Calculated properties

| Compound | Symmetry | Case | Method | Specific surface energy [J/m^2] |
|---|---|---|---|---|
| BrLiO2Po | P21/m | (010) slab, 4.1 Å thin film | r²SCAN+rVV10 | 0.48 |